DFT results

orthorhombic As2InLi3 [Ibam]
functional: HSE
computed smallest direct band-gap energy Eg,dir: 1.22 eV
computed Eg^SOC: 0.77 eV

Ca3Hf3MoN8 [R-3m]
functional: r²SCAN
nearest-neighbour bond length d(Mo–N): 2.06 Å
nearest-neighbour bond length d(Hf–N): 2.20 Å
nearest-neighbour bond length d(Ca–N): 2.45 Å

orthorhombic Al3IrY4 [Pmm2]
functional: r²SCAN
B: 67.4 GPa

CdAu2O4 [I41/a]
functional: r²SCAN
E_f: -0.59 eV/atom

orthorhombic AuCa2Ga [Amm2]
functional: r²SCAN
cell volume per atom: 25.7 A^3/atom

tetragonal AuFePt6 [P4/mmm]
functional: r²SCAN
R at λ = 450 nm: 68 %
R at λ = 550 nm: 71 %
R at λ = 633 nm: 73 %
R at λ = 650 nm: 73 %

La2B5 [C2/c]
functional: r²SCAN
orbital-resolved DOS at EF for La 5d (eV⁻¹ per La atom): 0.49
orbital-resolved DOS at EF for La 4f (eV⁻¹ per La atom): 0.075
orbital-resolved DOS at EF for B 2p (eV⁻¹ per B atom): 0.11

monoclinic Bi2PuRb3Te6 [C2/m]
functional: r2SCAN+rVV10
largest spin magnetic moment in an atom-centered sphere: 4.98 μ_B